Computed values

Sr2Zn2In2GaPb3 (C2, No. 5) / DFT-HSE06 / density of states within about 0.2 eV of the Fermi level 0.271 states/eV per atom
Nb8TaW3 (C2/m, No. 12) / DFT-PBEsol / mean distance from W to its 8 nearest neighbours 2.782 Å / mean distance from Ta to its 8 nearest neighbours 2.801 Å
VNbP2 (P-3m1) / r²SCAN-L / density of states within about 0.2 eV of the Fermi level 0.599 states/eV per atom / mean Fermi velocity 2.524 10⁵ m/s
MgCdPd3Si (R3m, No. 160), uniaxial [1-100] strain of +1.6% / r²SCAN+rVV10 / density of states within about 0.2 eV of the Fermi level 0.201 states/eV per atom
BaTeSe2 (P4mm, No. 99) / HSE12s / density of states within about 0.4 eV of the Fermi level 0.128 states/eV per atom
Mg4Zn2S4TeSe (Cm, No. 8), sheared by +4.5% between the [001] and [010] axes / DFT-r2SCAN / lowest optical phonon at the zone centre (negative if imaginary) 62.92 cm⁻¹
MnB4 (manganese tetraboride) (Pnnm, No. 58) / DFT-HSE06 / density of states within about 0.2 eV of the Fermi level 0.056 states/eV per atom / spin polarisation near the Fermi level -20.21 % / largest spin moment on one atom 0.791 μB
MgZn2As2 (P-3m1, No. 164), with the lattice vectors of MgZn2P2 / GW (G0W0@HSE06) / calculated band gap 0.93 eV